wurtzite Zn0.67Mg0.33O(0001) sandwiched between short-circuited N-terminated MoN(0001) electrodes, 8 cation planes thick, ordered alloy with zigzag chains of the rarer cation, NiAs-type MoN strained to fit the film, abrupt single-domain model, at the interface that the polarization points away from / r2SCAN+rVV10 (remark: not checked against measurements; an electrode reconstructed) / distance from the film's outermost cations to the electrode's first plane: 2.18 Å / buckling of the electrode's first plane: 0.07 Å / Bader charge of the nearer half of the electrode: -1.42 e/nm² / mean Bader charge of the film's outermost O: -1.14 e / greatest height of the film's O beyond its outermost cations: 0.76 Å